Calculated properties

orthorhombic ZrHfSrBaO₆ in Pmmm by PBE+D3(BJ) (remark: doubtful: the cell and its end members may not have kept one structure) -> E_mix (ref. Ba₂HfZrO₆ and Sr₂HfZrO₆, both P4/mmm) 1.038 meV per atom